Calculated properties

BaCuP (P6₃/mmc, hexagonal) by r2SCAN => degree of current spin polarization (negative when minority-spin dominated) 0.0 %